Simulation summary

When Cl_i defect in amorphous In-Zn oxide, cation ratio In:Zn = 5:1 (EF at the CBM, referenced to ½Cl₂) is calculated with HSE06 (relaxed in HSE06) (remark: a learned potential made the glass; not checked against measurements), the standard deviation over sites of the formation energy (charge -1) is 0.49 eV. When the dissociation of gaseous TeCl(NH₂)⁻ into TeCl and NH₂⁻ is calculated with ωB97M-V//ωB97X-D3(BJ) (remark: not checked against measurements), the dissociation energy at 0 K is 3.15 eV.